| Formula | Case | Functional | Remark | ΔE_removal at the most favorable site found, with any ligands drawn from the surface [eV] |
|---|---|---|---|---|
| Cl/Si(100), coverage 10.2 Cl nm⁻², adsorbed on the clean p(2×2) buckled-dimer reconstruction | removal of one surface atom as SiCl4(g), 1.18 nm² cell | HSE06//r²SCAN+rVV10 | not checked against measurements; a rebuilt layer, which a real surface needn't reach; an upper bound | 0.32 |
| initially bare Cu(110), after adsorbing 5.6 S per nm² | removal of one surface atom as Cu(g), 0.72 nm² cell | r²SCAN+rVV10 | not checked against measurements; an upper bound | 4.33 |
| gold (100) surface, bare before adsorption, with 3.0 × 10¹⁴ Br atoms/cm² adsorbed | removal of one surface atom as AuBr(g), 1.34 nm² cell | rev-vdW-DF2//r²SCAN+rVV10 | not checked against measurements; an upper bound | 3.34 |
| initially clean Ge(100)-p(2×2) with buckled dimers after adsorption of 3.1 HBr molecules per nm² | removal of one surface atom as GeBr(g), 1.28 nm² cell | RPBE//r²SCAN+rVV10 | not checked against measurements; an upper bound | 3.68 |
| clean (110) surface of rutile-phase TiO2 following HBr adsorption to a coverage of 3.5 molecules/nm² | removal of one surface atom as TiBr4(g), 1.15 nm² cell | RPBE//r²SCAN+rVV10 | not checked against measurements; an upper bound; sensitive to the slab's thickness | 1.18 |
| F-covered TiN(100) at a coverage of 11.2 F atoms/nm², starting from the clean surface | removal of one surface atom as TiF4(g), 0.71 nm² cell | RPBE//r²SCAN+rVV10 | not checked against measurements; an upper bound; the slab may be too thin | 0.99 |
| OH-terminated α-cristobalite SiO2(101) (4.9 single Si-OH per nm²) after uptake of 0.6 HCl per nm² | removal of one surface atom as H2O(g), 1.63 nm² cell | HSE06//r²SCAN+rVV10 | not checked against measurements; an upper bound | 0.52 |
| aluminum (100) surface, bare before adsorption, with 9.4 × 10¹⁴ O atoms/cm² adsorbed | removal of one surface atom as Al(g), 1.27 nm² cell | RPBE//r²SCAN+rVV10 | not checked against measurements; a rebuilt layer, which a real surface needn't reach; an upper bound | 4.15 |
| β-phase Si3N4(0001) with 6.0 nm⁻² NH2 and 6.0 nm⁻² NH, with 6.0 nm⁻² NH2 exchanged for Cl | removal of one surface atom as SiCl4(g), 1.50 nm² cell | r²SCAN+rVV10 | not checked against measurements; an upper bound | 8.41 |
| initially bare wurtzite ZnO(10-10), after adsorbing 3.0 HF per nm² | removal of one surface atom as ZnF2(g), 1.34 nm² cell | r²SCAN+rVV10 | not checked against measurements; an upper bound | 3.72 |
| ruthenium (0001) surface, bare before adsorption, with 7.9 × 10¹⁴ O atoms/cm² adsorbed | removal of one surface atom as Ru(g), 0.76 nm² cell | rev-vdW-DF2//r²SCAN+rVV10 | not checked against measurements; an upper bound | 8.42 |
| Si0.5Ge0.5(100)-(2×1), one H per dimer atom, with 1.6 HF nm⁻² adsorbed | removal of one surface atom as SiF2(g), 1.23 nm² cell | r²SCAN+rVV10 | not checked against measurements; a rebuilt layer, which a real surface needn't reach; an upper bound; one random arrangement of the alloy | 3.34 |
| H-covered AlN(10-10) at a coverage of 8.6 H atoms/nm², starting from the clean surface | removal of one surface atom as NH3(g), 0.93 nm² cell | rev-vdW-DF2//r²SCAN+rVV10 | not checked against measurements; an upper bound | 5.74 |
| platinum (111) surface, bare before adsorption, with 15.0 × 10¹⁴ Cl atoms/cm² adsorbed | removal of one surface atom as PtCl4(g), 0.80 nm² cell | rev-vdW-DF2//r²SCAN+rVV10 | not checked against measurements; a rebuilt layer, which a real surface needn't reach; an upper bound | 1.82 |
| amorphous Al2O3 with OH (rearranged, 5.4 HCl adsorbed per nm²) | removal of one surface atom as H2O(g), 1.11 nm² cell | HSE06//r²SCAN+rVV10 | not checked against measurements; a rebuilt layer, which a real surface needn't reach; an upper bound; one patch of a glass that a learned potential made | 0.78 |
| initially bare NiSi(010), in the setting Pnma, whose b is the shortest axis, after adsorbing 10.6 I per nm² | removal of one surface atom as SiI4(g), 1.13 nm² cell | RPBE//r²SCAN+rVV10 | not checked against measurements; a rebuilt layer, which a real surface needn't reach; an upper bound; the starting surface has a lower form | -1.04 |
| rearranged form of hydroxylated hexagonal La2O3(0001), with OH, after replacing 5.0 OH per nm² by Cl | removal of one surface atom as LaCl3(g), 1.20 nm² cell | r²SCAN+rVV10 | not checked against measurements; a rebuilt layer, which a real surface needn't reach; an upper bound | 7.23 |
| amorphous InGaZnO4 with OH (rearranged, 3.4 HF adsorbed per nm²) | removal of one surface atom as InF3(g), 1.16 nm² cell | HSE06//r²SCAN+rVV10 | not checked against measurements; a rebuilt layer, which a real surface needn't reach; an upper bound; one patch of a glass that a learned potential made | 3.73 |
| initially clean amorphous HfO2 after adsorption of 2.5 HCl/nm² | removal of one surface atom as H2O(g), 1.20 nm² cell | HSE06//r²SCAN+rVV10 | not checked against measurements; a rebuilt layer, which a real surface needn't reach; an upper bound; one patch of a glass that a learned potential made | 1.17 |
| molybdenum (100) surface, bare before adsorption, with 20.2 × 10¹⁴ F atoms/cm² adsorbed | removal of one surface atom as MoF4(g), 0.79 nm² cell | RPBE//r²SCAN+rVV10 | not checked against measurements; a rebuilt layer, which a real surface needn't reach; an upper bound; r2SCAN+rVV10's magnetism here may be an artefact | 0.75 |
| 4H-SiC(0001), with one H on each top Si atom, after adsorbing 4.1 HCl per nm² | removal of one surface atom as SiHCl2(g), 0.98 nm² cell | HSE06//r²SCAN+rVV10 | not checked against measurements; a rebuilt layer, which a real surface needn't reach; an upper bound; on the hexagonally stacked one of this polytype's two terraces | 3.57 |
| Cl-covered InP(110) at a coverage of 4.1 Cl atoms/nm², starting from the clean surface | removal of one surface atom as InCl3(g), 1.47 nm² cell | HSE06//r²SCAN+rVV10 | not checked against measurements; a rebuilt layer, which a real surface needn't reach; an upper bound | 3.53 |
| rearranged form of bare β-Ga2O3(010), after adsorbing 7.3 HF per nm² | removal of one surface atom as GaF3(g), 1.37 nm² cell | HSE06//r²SCAN+rVV10 | not checked against measurements; a rebuilt layer, which a real surface needn't reach; an upper bound | 3.48 |
| MgO(100) slab with 11.4 HBr per nm² adsorbed on its originally bare surface | removal of one surface atom as H2O(g), 1.41 nm² cell | rev-vdW-DF2//r²SCAN+rVV10 | not checked against measurements; a rebuilt layer, which a real surface needn't reach; an upper bound | 0.90 |
| surface obtained by adsorbing 1.5 HF per nm² on the bare (111) face of bixbyite-structured Y2O3 | removal of one surface atom as H2O(g), 1.94 nm² cell | rev-vdW-DF2//r²SCAN+rVV10 | not checked against measurements; an upper bound | 3.11 |
| F/diamond(100), coverage 23.7 F nm⁻², adsorbed on the clean 2×1 reconstruction with symmetric dimers | removal of one surface atom as CF4(g), 1.01 nm² cell | RPBE//r²SCAN+rVV10 | not checked against measurements; a rebuilt layer, which a real surface needn't reach; an upper bound; r2SCAN+rVV10's magnetism here may be an artefact | 1.04 |